Formula & Space group & System & Functional & Remark & Result \\
\hline
monoclinic CaBaSeTe & P2$_{1}$/m, monoclinic & Pm-ordered, unlike-pair fraction 50% & DFT-r2SCAN & - & energy relative to the R3m ordering -1.411 meV/atom \\
tetragonal Pd$_{9}$MoTa$_{2}$ & P4/mmm, tetragonal & - & SevenNet-l3i5 (machine-learned potential) & - & isotropic shear modulus μ (Hill approximation) 53.11 GPa; E$_{VRH}$ 145.5 GPa; C$_{11}$ 255.3 GPa; C$_{12}$ 162.1 GPa; C$_{13}$ 154.2 GPa; C$_{33}$ 233.1 GPa \\
CaLa2IrO6 & R-3 & - & DFT-PBEsol & - & magnetic moment 0.10 μ_B/atom \\
monoclinic HgCs$_{2}$Se$_{2}$ & C2/m, monoclinic & +1.2% biaxial strain parallel to (001) & DFT-PBEsol & - & conduction-band effective mass 0.37 m₀ \\
rhombohedral KHoSe$_{2}$ & R$\bar{3}$m, rhombohedral & keeping the HoTlSe$_{2}$ lattice & DFT-PBEsol & - & mean distance to the closest neighbouring atom 2.937 angstrom; average K-site bond length (6 nearest neighbors) 3.239 angstrom \\
rhombohedral Cu$_{3}$Co$_{2}$Mo$_{3}$ & R32, rhombohedral & - & vdW-DF-cx & doubtful: it includes the strain energy of another functional's geometry & enthalpy of formation 0.34 eV/atom \\
cubic Zr$_{15}$Ti & Pm$\bar{3}$m, cubic & - & PET-OMat-S (machine-learned potential) & - & lowest optical-branch frequency at the BZ center (negative for an imaginary mode) -95.80 cm-1 \\
tetragonal ZnBa$_{2}$F$_{6}$ & I4/mmm, tetragonal & - & DFT-HSE06 & - & enthalpy of formation -3.52 eV/atom \\
orthorhombic Cu$_{2}$AgTi & Pmm2, orthorhombic & keeping the CoAgCu$_{2}$ lattice & HSE03 & - & theoretical energy gap 0.00 eV \\
trigonal Nb$_{5}$Ta$_{4}$ & P$\bar{3}$m1, trigonal & - & DFT-PBEsol & - & enthalpy of formation 0.00 eV/atom \\
tetragonal GaHg$_{2}$AgTe$_{4}$ & I$\bar{4}$2m, tetragonal & - & mBEEF & - & enthalpy of formation -0.31 eV/atom \\
Ba2Y2O5 & C2/m & - & DFT-r2SCAN & - & average Y-site bond length (5 nearest neighbors) 2.300 angstrom \\
Nb2Ti3V4 & P-3m1 & +2% biaxial strain in the (0001) plane & r²SCAN+SOC & - & atomic volume 15.9 Å3/atom \\
monoclinic S & P2$_{1}$/c, monoclinic & - & rev-vdW-DF2 & doubtful & conduction-band effective mass 1.56 m₀ \\
monoclinic Ni$_{4}$CaSrF$_{12}$ & C2/m, monoclinic & -1% biaxial strain parallel to (001) & DFT-HSE06 & - & largest atomic spin magnetic moment 1.790 μ_B; total energy per atom referenced to zero strain 1.122 meV/atom; mean in-plane stress (negative in compression) -1.068 GPa \\
Li2SnGeTe4 & Cm & - & DFT-r2SCAN & doubtful: it relaxed to a cell whose proportions differ from the given one's by over 8% & hole effective mass m$_{h}$* harmonically averaged over directions 0.485 m₀ \\
PdAu2In4 & R-3m & - & N12 & - & atomic volume 22.3 Å3/atom \\
AgTeS2 & Pmn21 & +2% biaxial strain in the (010) plane & HISS+SOC & - & near-Fermi-level density of states (DOS, window half-width ≈ 0.2 eV) 0.124 states/eV per atom \\
PtNi6Au & P4/mmm & - & DFT-PBEsol & - & atomic volume 11.9 Å3/atom \\
hexagonal Lu$_{3}$O$_{8}$ & P$\bar{6}$2m, hexagonal & - & DFT-r2SCAN & - & enthalpy of formation -1.69 eV/atom \\
monoclinic H$_{6}$InGaN$_{2}$F$_{6}$ & Cm, monoclinic & +1% biaxial strain parallel to (001) & PET-OMat-S+D3(BJ) (machine-learned potential) & - & atomic volume 10.3 Å3/atom \\
tetragonal BiAgCs$_{2}$Cl$_{6}$ & P4/mmm, tetragonal & P4/mmm-ordered, unlike-pair fraction 33% & DFT (LDA) & doubtful: it includes the strain energy of another functional's geometry & energy relative to the Fm$\bar{3}$m ordering 63.12 meV/atom \\
gamma-Ni$_{3}$Mo & - & +2.4% biaxial strain parallel to (001) & MACE-MPA-0 (machine-learned potential) & - & total energy per atom referenced to zero strain 16.35 meV/atom; mean in-plane stress (negative in compression) 8.810 GPa \\
cubic IrMoNb$_{2}$ & Fm$\bar{3}$m, cubic & - & SOGGA11 & - & lowest optical-branch frequency at the BZ center (negative for an imaginary mode) 121.0 cm-1 \\
orthorhombic Bi$_{3}$CoMn & Cmmm, orthorhombic & +5.4% shear, axes [001] and [010] & SOGGA11 & - & magnetic moment 0.77 μ_B/atom \\
monoclinic AuKCl4 & P2_1/c & +0.8% uniaxial strain along [010] & DFT-PBEsol & doubtful & hole effective mass m$_{h}$* harmonically averaged over directions 2.614 m₀ \\
tetragonal FeNi$_{2}$Pd$_{4}$Co & P4mm, tetragonal & - & EAM (force field) & - & atomic volume 13.2 Å3/atom \\
orthorhombic CuV$_{3}$ & Cmmm, orthorhombic & - & SevenNet-0 (machine-learned potential) & doubtful: it relaxed to a cell whose proportions differ from the given one's by over 8% & enthalpy of formation 0.07 eV/atom \\
triclinic Bi$_{2}$SnIn$_{5}$AsTe & P1, triclinic & - & DFT-PBEsol & - & atomic volume 35.0 Å3/atom \\
VCu & Pm-3m & on the lattice of VRu & DFT-r2SCAN & - & C$_{44}$ 77.97 GPa; VRH Poisson's ratio 0.393 \\
rhombohedral LaH$_{2}$Br & R$\bar{3}$m, rhombohedral & - & r²SCAN+D3(BJ) & - & crystal density 4.950 g cm⁻³; mean distance to the closest neighbouring atom 2.530 angstrom; lattice constant a 4.028 angstrom; lattice parameter c 31.64 angstrom; average Br-site bond length (7 nearest neighbors) 3.121 angstrom \\
hexagonal Ni$_{5}$Mn & P$\bar{6}$2m, hexagonal & -0.75% biaxial strain parallel to (0001) & MACE-MPA-0 (machine-learned potential) & - & total energy per atom referenced to zero strain 1.440 meV/atom; mean in-plane stress (negative in compression) -2.811 GPa \\